Task: estimate the PBEsol+D3(BJ) result for the (100) surface of Ba4Bi2O (I4mm) (7.8 Å film) (remark: doubtful: it includes the strain energy of another functional's geometry).
Answer: specific surface energy 0.94 J/m2

Task: estimate the PBEsol result for the (101) surface of TaAu (P4/mmm) (11.8 Å film).
Answer: specific surface energy 1.93 J/m2

Task: estimate the PET-OMAD-S (machine-learned potential) result for a (010)-oriented surface of PbSnS2 (#12) (8.2 Å thick film).
Answer: specific surface energy 0.24 J/m2

Q: What does SG4 give for the (100) surface of Y3Sc7 (C2/m) (8.3 Å film) (remark: doubtful: it includes the strain energy of another functional's geometry)?
A: The specific surface energy is 1.29 J/m2.

Task: estimate the AM05 result for a (100)-oriented surface of SrMg2InSn (#107) (11.7 Å thick film) (remark: doubtful: it includes the strain energy of another functional's geometry).
Answer: specific surface energy 0.86 J/m2

Q: What does PET-OMAD-S (machine-learned potential) give for a (110)-oriented surface of ordered Ta0.2Nb0.8Ru (#83) (10.1 Å thick film)?
A: The specific surface energy is 2.48 J/m2.

Q: What does HSE06 give for a (100)-oriented surface of Na3GaI4 (#139) (16.0 Å thick film)?
A: The specific surface energy is 0.09 J/m2.

Task: estimate the N12 result for a (010)-oriented surface of W2Si (#70) (6.3 Å thick film) (remark: doubtful: it includes the strain energy of another functional's geometry).
Answer: specific surface energy 2.89 J/m2